Calculated properties

DFT (r2SCAN) run on amorphous Ga-Zn oxide (Ga:Zn = 1:5), O atom (bonded to 4 Zn; 3.70 Å from the defect) at an O vacancy holding one H (charge +1; as H on metal; the missing O was bonded to 1 Ga and 2 Zn; nearest metals Zn at 1.7 Å, Zn at 1.8 Å, Ga at 2.9 Å, Zn at 3.0 Å and Zn at 3.5 Å) (remark: such values missed their lab check; a learned potential made the glass) finished: C_Q (e²qQ/h) of ¹⁷O = 2.55 MHz, electric-field-gradient (EFG) asymmetry η = 0.65
r²SCAN+rVV10 run on amorphous SrTiO3, reaction Ti-O + H2 → Ti-H + H-O of one molecule with one Ti-O bond, at one 1.84 Å bond picked for a low product, with the attacked Ti bonded to 5 O, and the leaving O to 1 Ti and 4 Sr at angles of 89°, 95°, 105° and 159° to the bond (remark: this method missed its lab check on reaction energies; a learned potential made the glass; other bonds change too; the search is unsure in glasses with a metal; reducing the cations instead may be far more favourable; the attacked bond doesn't fully break) finished: overall reaction energy from the free gas molecule and guest-free glass to the product (negative if downhill) = 0.09 eV